Compound & Symmetry & Case & Functional & γ_surf [J/m^2] \\
\hline
silver vanadium fluoride (Ag6VF12) & #148 & (21-31) facet & DFT-r2SCAN & 0.3 \\
RbCu2I3 & Cmcm & (221) surface & r²SCAN+rVV10 & 0.2 \\
hafnium osmium germanide (HfOsGe) & #189 & (20-21) facet & DFT-r2SCAN & 2.0 \\
strontium aluminum germanide (Sr3Al2Ge2) & #71 & (001) facet & DFT-r2SCAN & 0.4 \\